an O vacancy with added 2 H near the interface of amorphous La2O3 on amorphous HfO2, 0.5 Å into the amorphous HfO2 from interface 1 by HSE06 hybrid DFT (remark: one site in one model; a metastable level; the passivant doesn't stay bonded at the defect; includes a wider rearrangement of the stack; its depth differs with its charge; this method missed its lab check) → transition level above valence band of amorphous La2O3 (+4/+3) 3.48 eV, transition level above valence band of amorphous La2O3 (+3/+2) 1.15 eV